Simulation summary

Calculations on Ge adatom on free-standing monolayer 2H-WSe2 with r2SCAN+rVV10 (remark: not checked against measurements) yield a binding energy of the free neutral atom to the sheet (positive if bound) of 1.10 eV.
With HSE06, we obtain for P adatom on a freestanding h-BN monolayer (remark: lacks dispersion, which matters here; not checked against measurements) a binding energy of the free neutral atom to the sheet (positive if bound) of 0.01 eV.
With rev-vdW-DF2, we obtain for H adatom on free-standing monolayer 2H-WS2 (remark: not checked against measurements) a binding energy of the free neutral atom to the sheet (positive if bound) of 0.55 eV.
Calculations on an C atom at an interstitial site inside a suspended 2H-MoS2 monolayer with r2SCAN+rVV10 (remark: the same atoms are lower as another defect; not checked against measurements) yield a binding energy of the free neutral atom to the sheet (positive if bound) of 2.76 eV.